We ran r2SCAN+rVV10 on HCl adsorbed on bare Au(111) (coverage 0.86 per nm², intact) (remark: the real surface's reconstruction is left out) and found that its smallest interatomic distance between non-bonded adsorbate H and surface Au atoms is 2.53 angstrom and its largest change in Cl-H bond length on adsorption is 0.018 angstrom.